Computed values

Crystal & Symmetry & Case & Theory & Remark & Energy of substitution [eV] \\
\hline
PtK$_{3}$H$_{5}$ & P4/mbm, No. 127 & Au at the Pt position, 1 out of 4 & SCAN & doubtful: it includes the strain energy of another functional's geometry & 2.37 \\
Cd$_{4}$Pb$_{3}$S$_{5}$Se$_{2}$ & P1, No. 1 & Al at the Pb position (site 3 of 3), 1 out of 6 & DFT-PBEsol & - & -0.08 \\
Zn$_{2}$Sr$_{2}$As$_{3}$ & C2/m, No. 12 & Ag at the Zn position (site 1 of 2), 1 out of 12 & PET-MAD-S 1.6+D3(BJ) (machine-learned potential) & - & 0.85 \\
AlGa$_{3}$In$_{4}$Sb$_{8}$ & Cm, No. 8 & Sn at the Ga position (site 2 of 3), 1 out of 6 & r2SCAN+rVV10 & doubtful & 0.75 \\
PdTe2 & P-3m1 & In substituting for Pd, 1 in 9 & rMS-RPBEl & doubtful: it includes the strain energy of another functional's geometry & 1.25 \\
Pb7STe6 & P-1 & In substituting for Pb (site 4 of 4), 1 in 14 & DFT-r2SCAN & - & 0.61 \\
Ga$_{2}$ZnSSe$_{3}$ & P1, No. 1 & Li at the Zn position, 1 out of 5 & r2SCAN-L & doubtful: it includes the strain energy of another functional's geometry & 0.24 \\
Ga$_{2}$ZnAu$_{2}$ & P6$_{3}$/mmc, No. 194 & Ag at the Au position, 1 out of 12 & PET-OMAD-S (machine-learned potential) & - & 0.69 \\
MnN & I4/mmm, No. 139 & Au at the Mn position, 1 out of 16 & DFT-r2SCAN & - & 5.68 \\
Ca3Au8Si3 & P-1 & Cu substituting for Au (site 4 of 4), 1 in 16 & DFT-PBEsol & - & 0.29 \\
Co2AlSi2 & P-3m1 & Au substituting for Al, 1 in 6 & DFT-PBEsol & - & 2.22 \\
LaPt3Sn & P2 & Al substituting for Sn, 1 in 6 & DFT-HSE06 & doubtful: it includes the strain energy of another functional's geometry & -0.69 \\
2H-NbS$_{2}$ & - & I at the S position, 1 out of 16 & BEEF-vdW & - & 0.13 \\
HgCdTe$_{2}$ & I-42d, No. 122 & Ga at the Cd position, 1 out of 8 & r2SCAN+rVV10 & doubtful & 0.75 \\
Ag$_{5}$IrCa$_{6}$ & C2/m, No. 12 & Cd at the Ag position (next to 8 Ca), 1 out of 15 & DFT-r2SCAN & - & 0.07 \\
Sn$_{2}$GeSi$_{11}$ & P1, No. 1 & Ga at the Sn position (next to 2 Si and 2 Sn), 1 out of 4 & DFT-PBEsol & doubtful & -0.56 \\